Calculated properties

formula; system; functional; remark; mean phonon-defect scattering rate from the force-constant change alone (1 THz) [ns⁻¹]; mean phonon-defect scattering rate from the force-constant change alone (1.5 THz) [ns⁻¹]; mean phonon-defect scattering rate from the force-constant change alone (2 THz) [ns⁻¹]; mean phonon-defect scattering rate from the force-constant change alone (3 THz) [ns⁻¹]; mean phonon-defect scattering rate from the force-constant change alone (4 THz) [ns⁻¹]; mean phonon-defect scattering rate from the force-constant change alone (6 THz) [ns⁻¹]
Si; Cr at an interstitial site (Cr_i), defect conc. 1E20/cm3, q = +1, 5 unpaired e⁻, excl. free-carrier scattering; r2SCAN + T-matrix and Boltzmann transport; "this method missed its lab check on dopants that give free carriers; leaves out scattering by the defect's spin or reorientation"; 0.0025; 0.012; 0.040; 0.54; 13; 40
GaN; Mo-on-Ga substitution (MoGa), defect charge +3, concentration 1e20 cm⁻³, carrier-phonon scattering not included; PBEsol (partly with r2SCAN force constants) + T-matrix and Boltzmann transport; "the same calculation in r2SCAN missed its lab check on dopants that give free carriers; the defect's scattering is probably a little low; from a small supercell, whose images affect the defect strongly"; 0.069; 0.37; 1.3; 7.8; 47; 86